DFT results

Within r²SCAN+rVV10, a 5-atom Ir cluster on bare ZrN(100) (lowest heaped or upright form) is found to have a shortest Ir-Ir bond length in the cluster of 2.60 Å, a nearest-neighbor distance to a surface N atom of 1.99 Å, a net atomic charge summed over the cluster, Bader method of -2.74 e, a total Hirshfeld spin moment of the cluster of 0.0 μB and an E_adh, frozen free-cluster reference (positive = bound) of 16.89 eV.
a cluster of 4 Ir atoms on the bare AlN(10-10) surface (minimum-energy surface-parallel geometry) was studied in r²SCAN+rVV10 (remark: the flat form isn't level), where its shortest Ir-Ir bond length in the cluster equals 2.38 Å, its nearest-neighbor distance to a surface N atom equals 1.99 Å, its net atomic charge summed over the cluster, Bader method equals -1.10 e, its total Hirshfeld spin moment of the cluster equals 3.7 μB and its E_adh, frozen free-cluster reference (positive = bound) equals 9.96 eV.
2-atom iridium cluster on the (100) surface of copper (minimum-energy surface-parallel geometry) was studied in r²SCAN+rVV10, where its shortest Ir-Ir bond length in the cluster equals 2.40 Å, its nearest-neighbor distance to a surface Cu atom equals 2.46 Å, its net atomic charge summed over the cluster, Bader method equals -0.71 e, its total Hirshfeld spin moment of the cluster equals 2.2 μB and its E_adh, frozen free-cluster reference (positive = bound) equals 7.37 eV.
Ir_3/β-Si3N4(10-10) with surface NH2 and NH densities of 4.5 and 4.5 nm⁻², respectively (most stable isomer not lying flat on the surface) was studied in r²SCAN+rVV10 (remark: may include a change of the surface itself), where its shortest Ir-Ir bond length in the cluster equals 2.30 Å, its nearest-neighbor distance to a surface N atom equals 2.15 Å, its net atomic charge summed over the cluster, Bader method equals -0.27 e, its total Hirshfeld spin moment of the cluster equals 2.9 μB and its E_adh, frozen free-cluster reference (positive = bound) equals 4.52 eV.
Within r²SCAN+rVV10, Ir(111)-supported Ir5 cluster (most stable isomer not lying flat on the surface) (remark: the program warned about an electronic state) is found to have a shortest Ir-Ir bond length in the cluster of 2.50 Å, a nearest-neighbor distance to a surface Ir atom of 2.51 Å, a net atomic charge summed over the cluster, Bader method of 0.06 e, a total Hirshfeld spin moment of the cluster of 2.0 μB and an E_adh, frozen free-cluster reference (positive = bound) of 13.65 eV.
Within r²SCAN+rVV10, a 2-atom Ir cluster on the bare, p(2×2)-reconstructed Ge(100) surface with buckled dimers (minimum-energy geometry found, adsorbate–surface reaction allowed) (remark: may include a change of the surface itself; an atom lies within the surface; it reacts with the surface, and a lower structure may well be missing) is found to have a shortest Ir-Ir bond length in the cluster of 2.77 Å, a nearest-neighbor distance to a surface Ge atom of 2.28 Å, a net atomic charge summed over the cluster, Bader method of -1.52 e, a total Hirshfeld spin moment of the cluster of 0.0 μB and an E_adh, frozen free-cluster reference (positive = bound) of 11.14 eV.
the Ir_4 cluster on a 1T-PtSe2 monolayer (most stable isomer not lying flat on the surface) was studied in r²SCAN+rVV10, where its shortest Ir-Ir bond length in the cluster equals 2.46 Å, its nearest-neighbor distance to a surface Se atom equals 2.40 Å, its net atomic charge summed over the cluster, Bader method equals 0.13 e, its total Hirshfeld spin moment of the cluster equals 0.0 μB and its E_adh, frozen free-cluster reference (positive = bound) equals 6.60 eV.
Within r²SCAN+rVV10, monolayer WSe2 with an adsorbed Ir_3 cluster (minimum-energy surface-parallel geometry) (remark: the flat form isn't level) is found to have a shortest Ir-Ir bond length in the cluster of 2.38 Å, a nearest-neighbor distance to a surface Se atom of 2.31 Å, a net atomic charge summed over the cluster, Bader method of -0.19 e, a total Hirshfeld spin moment of the cluster of 0.9 μB and an E_adh, frozen free-cluster reference (positive = bound) of 3.11 eV.
a 5-atom Ir cluster on a single sheet of h-BN (most stable isomer not lying flat on the surface) was studied in r²SCAN+rVV10, where its shortest Ir-Ir bond length in the cluster equals 2.33 Å, its nearest-neighbor distance to a surface B atom equals 2.17 Å, its net atomic charge summed over the cluster, Bader method equals 0.00 e, its total Hirshfeld spin moment of the cluster equals 4.8 μB and its E_adh, frozen free-cluster reference (positive = bound) equals 2.66 eV.
Ir_2 on clean β-Mo2N(001) (minimum-energy surface-parallel geometry) was studied in DFT (PBEsol), where its shortest Ir-Ir bond length in the cluster equals 2.75 Å, its nearest-neighbor distance to a surface N atom equals 1.91 Å, its net atomic charge summed over the cluster, Bader method equals -1.06 e, its total Hirshfeld spin moment of the cluster equals 0.0 μB and its E_adh, frozen free-cluster reference (positive = bound) equals 10.51 eV.
Within r²SCAN+rVV10, Ir3 adsorbed on NH2-terminated α-cristobalite SiO2(101) with 4.9 groups per nm² (minimum-energy surface-parallel geometry) (remark: may include a change of the surface itself; the surface is metastable, as it has a lower form) is found to have a shortest Ir-Ir bond length in the cluster of 2.40 Å, a nearest-neighbor distance to a surface N atom of 2.06 Å, a net atomic charge summed over the cluster, Bader method of -0.38 e, a total Hirshfeld spin moment of the cluster of 3.0 μB and an E_adh, frozen free-cluster reference (positive = bound) of 3.83 eV.
a 4-atom Ir cluster on bare TiN(111), ending in Ti (lowest flat-lying form) was studied in DFT (PBEsol) (remark: includes a change of the slab's own moment; the slab's magnetism may be an artefact), where its shortest Ir-Ir bond length in the cluster equals 2.84 Å, its nearest-neighbor distance to a surface Ti atom equals 2.36 Å, its net atomic charge summed over the cluster, Bader method equals -4.17 e, its total Hirshfeld spin moment of the cluster equals 0.0 μB and its E_adh, frozen free-cluster reference (positive = bound) equals 27.09 eV.
Within r²SCAN+rVV10, a 2-atom Ir cluster on bare C54-TiSi2(001) (lowest form found, including any reaction with the surface) (remark: may include a change of the surface itself; it reacts with the surface, and a lower structure may well be missing; the thin slab distorts; the surface is metastable, as it has a lower form) is found to have a shortest Ir-Ir bond length in the cluster of 2.73 Å, a nearest-neighbor distance to a surface Si atom of 2.35 Å, a net atomic charge summed over the cluster, Bader method of -4.15 e, a total Hirshfeld spin moment of the cluster of 0.0 μB and an E_adh, frozen free-cluster reference (positive = bound) of 14.70 eV.
the Ir_3 cluster on Mo(110) with a 1/2 ML (2×1) O overlayer in threefold hollows (minimum-energy geometry found, adsorbate–surface reaction allowed) was studied in r²SCAN+rVV10 (remark: may include a change of the surface itself; it reacts with the surface, and a lower structure may well be missing), where its shortest Ir-Ir bond length in the cluster equals 2.71 Å, its nearest-neighbor distance to a surface Mo atom equals 2.42 Å, its net atomic charge summed over the cluster, Bader method equals -2.07 e, its total Hirshfeld spin moment of the cluster equals 0.0 μB and its E_adh, frozen free-cluster reference (positive = bound) equals 15.02 eV.
monolayer MoSe2 with an adsorbed Ir_2 cluster (most stable isomer not lying flat on the surface) was studied in r²SCAN+rVV10 (remark: the program warned about an electronic state), where its shortest Ir-Ir bond length in the cluster equals 2.29 Å, its nearest-neighbor distance to a surface Se atom equals 2.41 Å, its net atomic charge summed over the cluster, Bader method equals -0.08 e, its total Hirshfeld spin moment of the cluster equals 3.1 μB and its E_adh, frozen free-cluster reference (positive = bound) equals 2.71 eV.
a cluster of 2 Ir atoms on the bare TiC(100) surface (most stable isomer not lying flat on the surface) was studied in r²SCAN+rVV10, where its shortest Ir-Ir bond length in the cluster equals 2.28 Å, its nearest-neighbor distance to a surface C atom equals 2.03 Å, its net atomic charge summed over the cluster, Bader method equals -0.20 e, its total Hirshfeld spin moment of the cluster equals 1.4 μB and its E_adh, frozen free-cluster reference (positive = bound) equals 4.52 eV.
Within DFT (PBEsol), a cluster of 5 Ir atoms on the bare RuO2(110) surface (most stable isomer not lying flat on the surface) (remark: the slab's magnetism may be an artefact) is found to have a shortest Ir-Ir bond length in the cluster of 2.38 Å, a nearest-neighbor distance to a surface O atom of 1.93 Å, a net atomic charge summed over the cluster, Bader method of 1.49 e, a total Hirshfeld spin moment of the cluster of 0.0 μB and an E_adh, frozen free-cluster reference (positive = bound) of 11.05 eV.
5-atom iridium cluster on the (0001) surface of ruthenium (most stable isomer not lying flat on the surface) was studied in r²SCAN+rVV10, where its shortest Ir-Ir bond length in the cluster equals 2.45 Å, its nearest-neighbor distance to a surface Ru atom equals 2.38 Å, its net atomic charge summed over the cluster, Bader method equals -0.98 e, its total Hirshfeld spin moment of the cluster equals 0.0 μB and its E_adh, frozen free-cluster reference (positive = bound) equals 17.00 eV.
Within r²SCAN+rVV10, a cluster of 6 Ir atoms on the bare NiAl(110) surface (most stable isomer not lying flat on the surface) is found to have a shortest Ir-Ir bond length in the cluster of 2.51 Å, a nearest-neighbor distance to a surface Al atom of 2.40 Å, a net atomic charge summed over the cluster, Bader method of -4.17 e, a total Hirshfeld spin moment of the cluster of 3.0 μB and an E_adh, frozen free-cluster reference (positive = bound) of 16.30 eV.
an adsorbed iridium cluster of 4 atoms on graphene (most stable isomer not lying flat on the surface) was studied in r²SCAN+rVV10, where its shortest Ir-Ir bond length in the cluster equals 2.29 Å, its nearest-neighbor distance to a surface C atom equals 2.20 Å, its net atomic charge summed over the cluster, Bader method equals 0.28 e, its total Hirshfeld spin moment of the cluster equals 2.2 μB and its E_adh, frozen free-cluster reference (positive = bound) equals 1.46 eV.
a 4-atom Ir cluster on monolayer WS2 (lowest heaped or upright form) was studied in r²SCAN+rVV10, where its shortest Ir-Ir bond length in the cluster equals 2.43 Å, its nearest-neighbor distance to a surface S atom equals 2.21 Å, its net atomic charge summed over the cluster, Bader method equals 0.31 e, its total Hirshfeld spin moment of the cluster equals 0.0 μB and its E_adh, frozen free-cluster reference (positive = bound) equals 5.20 eV.
Within r²SCAN+rVV10, an adsorbed Ir 6-mer on clean rutile-type TiO2(110) (minimum-energy surface-parallel geometry) (remark: the program warned about an electronic state; depends on the slab's thickness) is found to have a shortest Ir-Ir bond length in the cluster of 2.29 Å, a nearest-neighbor distance to a surface O atom of 2.14 Å, a net atomic charge summed over the cluster, Bader method of 0.80 e, a total Hirshfeld spin moment of the cluster of 1.8 μB and an E_adh, frozen free-cluster reference (positive = bound) of 7.40 eV.
Within r²SCAN+rVV10, 6-atom iridium cluster on the (110) surface of tungsten (minimum-energy surface-parallel geometry) is found to have a shortest Ir-Ir bond length in the cluster of 2.76 Å, a nearest-neighbor distance to a surface W atom of 2.44 Å, a net atomic charge summed over the cluster, Bader method of -4.74 e, a total Hirshfeld spin moment of the cluster of 0.0 μB and an E_adh, frozen free-cluster reference (positive = bound) of 36.30 eV.
a 2-atom Ir cluster on chlorinated monoclinic HfO2(-111), with 2.3 terminal Cl and 6.9 bridging Cl per nm² (minimum-energy geometry found, adsorbate–surface reaction allowed) was studied in r²SCAN+rVV10 (remark: may include a change of the surface itself; it reacts with the surface, and a lower structure may well be missing), where its shortest Ir-Ir bond length in the cluster equals 2.63 Å, its nearest-neighbor distance to a surface Cl atom equals 2.30 Å, its net atomic charge summed over the cluster, Bader method equals -0.09 e, its total Hirshfeld spin moment of the cluster equals 0.0 μB and its E_adh, frozen free-cluster reference (positive = bound) equals 6.22 eV.
a cluster of 2 Ir atoms on Si(100)-(2×1) whose dimers each bear one OH group and one H atom, with the OH groups confined to one side of the row (minimum-energy geometry found, adsorbate–surface reaction allowed) was studied in r²SCAN+rVV10 (remark: an atom lies within the surface; it reacts with the surface, and a lower structure may well be missing), where its shortest Ir-Ir bond length in the cluster equals 2.93 Å, its nearest-neighbor distance to a surface Si atom equals 2.26 Å, its total Hirshfeld spin moment of the cluster equals 0.0 μB and its E_adh, frozen free-cluster reference (positive = bound) equals 10.68 eV.
Within r²SCAN+rVV10, Ir_3 cluster on the clean α-Al2O3(0001) surface (most stable isomer not lying flat on the surface) is found to have a shortest Ir-Ir bond length in the cluster of 2.33 Å, a nearest-neighbor distance to a surface O atom of 2.07 Å, a net atomic charge summed over the cluster, Bader method of -0.32 e, a total Hirshfeld spin moment of the cluster of 2.9 μB and an E_adh, frozen free-cluster reference (positive = bound) of 4.65 eV.